First-principles data

According to r2SCAN+rVV10, the reaction BH3(g) → BH2* + H* (dissociative adsorption) at the two atoms of one dimer (bare Ge and bare Ge) on bare Si$_{0.75}$Ge$_{0.25}$(001)-2×1 surface, epitaxially strained to silicon (−1.0%) (in-plane supercell area 2.36 nm²) (remark: one random arrangement of the alloy) has a R(B-Ge) in the transition-state geometry, new bond of 2.02 angstrom, a R(H-Ge) in the transition-state geometry, new bond of 1.57 angstrom, a R(B-H) in the transition-state geometry, bond broken of 1.91 angstrom and a lower bound on the TS imaginary frequency of 371 cm⁻¹.
According to r2SCAN+rVV10, the reaction BH3(g) → BH2* + H* (dissociative adsorption; BH2 goes to the Ge atom and H to the Ga atom) at the two atoms of one dimer (bare Ge and bare Ga) on 2×1 reconstruction of the clean Ge(001) surface (in-plane supercell area 2.56 nm²) has a R(B-Ge) in the transition-state geometry, new bond of 2.02 angstrom, a R(H-Ga) in the transition-state geometry, new bond of 1.58 angstrom, a R(B-H) in the transition-state geometry, bond broken of 2.06 angstrom and a lower bound on the TS imaginary frequency of 467 cm⁻¹.